## 4H-SiC, Sc dopant on a C site, 4H, C(h) site, q = +1, Sc off-site in an interstitial-vacancy-like geometry, no phonon-carrier scattering, n_def = 1e20 cm⁻³, isotropic average
HSE06 (partly with r2SCAN force constants) + T-matrix and Boltzmann transport results
remark: the same calculation in r2SCAN missed its lab check on dopants that give free carriers; the defect's scattering is probably a little low; from a small supercell, whose images affect the defect strongly
phonon thermal conductivity at 300 K with defect-induced force-constant changes but no mass difference: 210 W/mK